Computed values

The recoil ejection of SiBr3 from the surface of initially bare Si(100), with buckled dimers (p(2×2)), then modified (added Br: 10.2 per nm²) (kick along the outward normal to the group SiBr3 as a whole, which has 1 Si-Si bond to the surface and whose Si lies 1.15 Å below the highest atom, 1.18 nm² cell at 0 K) was studied in HSE06 on r2SCAN geometries (remark: the same calculation in r2SCAN missed its lab check on differences between elements' cohesive energies), where its ΔE for removal of neutral SiBr$_3$ to infinity (all atoms frozen) equals 2.17 eV.
The recoil ejection of W from the surface of bare W(211) surface (kick along the outward normal to the outermost W, 8 W-W bonds to the surface, 0.98 nm² cell at 0 K) was studied in PBEsol on r2SCAN geometries (remark: the same calculation in r2SCAN missed its lab check on differences between elements' cohesive energies; the free atom's calculated spin isn't the real one's), where its energy to remove a neutral W atom to infinity without relaxation equals 10.81 eV.
Within RPBE on r2SCAN geometries, the recoil ejection of SiF(OH) from the surface of rearranged form of amorphous SiO2 with OH, then modified (added HF: 0.7 per nm²) (kick along the outward normal to the group SiF(OH) as a whole, which has 2 Si-O bonds to the surface and whose Si lies 2.58 Å below the highest atom, 1.45 nm² cell at 0 K) (remark: not checked against measurements; a learned potential made the glass) is found to have a ΔE for removal of neutral SiF(OH) to infinity (all atoms frozen) of 9.63 eV.
Within r2SCAN+rVV10 on r2SCAN geometries, the recoil ejection of Br from the surface of aminated monoclinic HfO2(001), with 3.8 bridging NH2 and 3.8 bridging OH per nm², then modified (NH2 replaced by Br: 0.9 per nm²) (primary knock-on atom Br, 0.19 Å deeper than the outermost atom, 1 Br–Hf bond to the slab, directed along the normal toward vacuum, 1.06 nm² cell, 0 K) (remark: not checked against measurements) is found to have an energy to remove a neutral Br atom to infinity without relaxation of 5.16 eV.